Calculated properties

Within HSE12s, NbRuCo2 (P4/mmm) is found to have a single-crystal elastic constant C13 of 189.1 GPa, a single-crystal elastic constant C33 of 402.6 GPa, a single-crystal elastic constant C44 of 179.6 GPa, a polycrystalline Poisson's ratio ν (Hill average) of 0.273, a longitudinal sound velocity v_l (polycrystalline) of 6.692 km s⁻¹ and a transverse sound velocity v_t of the polycrystalline aggregate of 3.742 km s⁻¹.

Within DFT (PBEsol), RbBe4As3 (P4/mmm) is found to have a single-crystal elastic constant C13 of 21.73 GPa, a single-crystal elastic constant C33 of 72.78 GPa, a single-crystal elastic constant C44 of 29.29 GPa, a polycrystalline Poisson's ratio ν (Hill average) of 0.215, a longitudinal sound velocity v_l (polycrystalline) of 4.796 km s⁻¹ and a transverse sound velocity v_t of the polycrystalline aggregate of 2.890 km s⁻¹.